Calculated properties

Lu2O3 (Ia-3) was studied in r²SCAN, where its electronic dielectric permittivity ε$_{el}$ (r2SCAN meta-GGA) equals 3.87. In the lab, Lu2O3 (Ia-3) shows an electronic permittivity of 4.
MgIn4P4Te (Imm2) was studied in r²SCAN, where its electronic dielectric permittivity ε$_{el}$ (r2SCAN meta-GGA) equals 8.63.
Within r²SCAN, monoclinic HfTe$_2$O$_8$ (P2$_1$) is found to have an electronic dielectric permittivity ε$_{el}$ (r2SCAN meta-GGA) of 4.46.
rhombohedral ScRh$_3$O$_6$ (R3) was studied in r²SCAN, where its electronic dielectric permittivity ε$_{el}$ (r2SCAN meta-GGA) equals 10.50.
Within r²SCAN, trigonal ZnSn$_4$Te$_5$ (P3m1) is found to have an electronic dielectric permittivity ε$_{el}$ (r2SCAN meta-GGA) of 23.45.
orthorhombic BeAl$_2$Se$_4$ (Pmn2$_1$) was studied in r²SCAN, where its electronic dielectric permittivity ε$_{el}$ (r2SCAN meta-GGA) equals 5.51.
Within r²SCAN, ZnB2O4 (I-4) is found to have an electronic dielectric permittivity ε$_{el}$ (r2SCAN meta-GGA) of 3.16.
Within r²SCAN, tetragonal LiCdInP$_2$ (P$\bar{4}$m2) is found to have an electronic dielectric permittivity ε$_{el}$ (r2SCAN meta-GGA) of 10.26.
monoclinic BeB$_2$O$_4$ (Pc) was studied in r²SCAN, where its electronic dielectric permittivity ε$_{el}$ (r2SCAN meta-GGA) equals 2.94.
orthorhombic Li$_2$CdBr$_4$ (Cmmm) was studied in r²SCAN, where its electronic dielectric permittivity ε$_{el}$ (r2SCAN meta-GGA) equals 3.53.
Within r²SCAN, triclinic Ag$_2$CuPO$_4$ (P1) is found to have an electronic dielectric permittivity ε$_{el}$ (r2SCAN meta-GGA) of 4.94.
tetragonal copper aluminum sulfide (CuAlS$_2$) (P$\bar{4}$2c) was studied in r²SCAN, where its electronic dielectric permittivity ε$_{el}$ (r2SCAN meta-GGA) equals 5.97.